Within DFT (r2SCAN), orthorhombic Y2In3Si (Pmm2) is found to have a unscreened plasma energy of free electrons of 3.77 eV, a least unscreened plasma energy over polarisations of 3.58 eV, a lowest plasmon of 13.09 eV, a plasmonic quality −ε1/ε2 at 633 nm of 0.07, a sunlight absorbed by an opaque piece of 41 % and a daylight through a 10 nm film of 20 %.
Within DFT (r2SCAN), V5W2Mo4 (C2/m) is found to have a unscreened plasma energy of free electrons of 6.13 eV, a least unscreened plasma energy over polarisations of 5.59 eV, a lowest plasmon of 11.40 eV, a plasmonic quality −ε1/ε2 at 633 nm of 0.06, a sunlight absorbed by an opaque piece of 34 % and a daylight through a 10 nm film of 16 %.
Within DFT (r2SCAN), hexagonal RhSn (P6_3/mmc) is found to have a unscreened plasma energy of free electrons of 6.32 eV, a least unscreened plasma energy over polarisations of 4.42 eV, a lowest plasmon of 15.56 eV, a plasmonic quality −ε1/ε2 at 633 nm of 0.70, a sunlight absorbed by an opaque piece of 38 % and a daylight through a 10 nm film of 36 %.
monoclinic Ca2Pd2Si (C2/c) was studied in DFT (r2SCAN), where its unscreened plasma energy of free electrons equals 3.44 eV, its least unscreened plasma energy over polarisations equals 2.02 eV, its lowest plasmon equals 11.47 eV, its plasmonic quality −ε1/ε2 at 633 nm equals 0.24, its sunlight absorbed by an opaque piece equals 42 % and its daylight through a 10 nm film equals 33 %.
MnPtAl (P63/mmc) was studied in DFT (r2SCAN), where its unscreened plasma energy of free electrons equals 6.47 eV, its least unscreened plasma energy over polarisations equals 6.29 eV, its lowest plasmon equals 17.78 eV, its plasmonic quality −ε1/ε2 at 633 nm equals 0.25, its sunlight absorbed by an opaque piece equals 37 % and its daylight through a 10 nm film equals 30 %.
tetragonal Ca2NiCuN (P4/mmm) was studied in DFT (r2SCAN), where its unscreened plasma energy of free electrons equals 3.23 eV, its least unscreened plasma energy over polarisations equals 2.59 eV, its lowest plasmon equals 6.49 eV, its sunlight absorbed by an opaque piece equals 49 %, its daylight through a 10 nm film equals 34 % and its width of hyperbolic range equals 0.00 eV.
orthorhombic Ca2InBi5 (Cmmm) was studied in r²SCAN+rVV10, where its unscreened plasma energy of free electrons equals 5.87 eV, its least unscreened plasma energy over polarisations equals 5.57 eV, its lowest plasmon equals 12.93 eV, its plasmonic quality −ε1/ε2 at 633 nm equals 1.3, its sunlight absorbed by an opaque piece equals 22 % and its daylight through a 10 nm film equals 25 %.
orthorhombic WMoB2 (Amm2) was studied in DFT (r2SCAN), where its unscreened plasma energy of free electrons equals 7.06 eV, its least unscreened plasma energy over polarisations equals 6.32 eV, its lowest plasmon equals 8.91 eV, its plasmonic quality −ε1/ε2 at 633 nm equals 0.50, its sunlight absorbed by an opaque piece equals 34 % and its daylight through a 10 nm film equals 22 %.
tetragonal TaNiRuZn (I-4m2) was studied in DFT (r2SCAN), where its unscreened plasma energy of free electrons equals 4.57 eV, its least unscreened plasma energy over polarisations equals 2.01 eV, its lowest plasmon equals 17.11 eV, its sunlight absorbed by an opaque piece equals 43 %, its daylight through a 10 nm film equals 15 % and its width of hyperbolic range equals 0.00 eV.
hexagonal Hf3CuAl3Si2 (P-62m) was studied in DFT (r2SCAN), where its unscreened plasma energy of free electrons equals 1.82 eV, its lowest plasmon equals 17.99 eV, its sunlight absorbed by an opaque piece equals 43 %, its daylight through a 10 nm film equals 19 %, its width of hyperbolic range equals 0.00 eV and its mean interband ε2 from 800 to 2500 nm equals 45.
Within DFT (r2SCAN), tetragonal ZrTa2Ir9 (P4/mmm) is found to have a unscreened plasma energy of free electrons of 5.12 eV, a least unscreened plasma energy over polarisations of 4.78 eV, a lowest plasmon of 14.17 eV, a sunlight absorbed by an opaque piece of 43 %, a daylight through a 10 nm film of 15 % and a width of hyperbolic range of 0.00 eV.
orthorhombic Zr6CoNi (Amm2) was studied in DFT (r2SCAN), where its unscreened plasma energy of free electrons equals 2.49 eV, its least unscreened plasma energy over polarisations equals 1.91 eV, its lowest plasmon equals 16.27 eV, its plasmonic quality −ε1/ε2 at 633 nm equals 0.11, its sunlight absorbed by an opaque piece equals 37 % and its daylight through a 10 nm film equals 18 %.